orthorhombic Ru$_2$AlP(100) slab [Cmcm, No. 63], 6.1-Å-thick slab by SOGGA → work function 4.47 eV
tetragonal Zr$_3$ZnIn$_2$(110) slab [P4/mmm, No. 123], 4.4-Å-thick slab by LDA → work function 4.04 eV
tetragonal Sr$_2$SnSb$_2$(100) slab [P4/mbm, No. 127], 16.4-Å-thick slab by HSE06 (remark: doubtful) → work function 3.11 eV
AgZn2Ga [R3m], (11-20) surface, 7.3 Å film by r2SCAN → work function 4.14 eV
trigonal Mg$_2$HfPt$_3$(10$\bar{1}$0) slab [P$\bar{3}$m1, No. 164], 11.8-Å-thick slab by mBEEF → work function 3.94 eV
Zr4CoPd [P4/mcc], (110) surface, 9.1 Å film by HSE06 → work function 3.23 eV
tetragonal Ta$_2$NbAl$_2$(100) slab [P4/mbm, No. 127], 13.9-Å-thick slab by r2SCAN → work function 4.33 eV
cubic LiBa$_2$RuO$_6$(110) slab [Fm$\bar{3}$m, No. 225], 11.3-Å-thick slab by optB88-vdW → work function 4.78 eV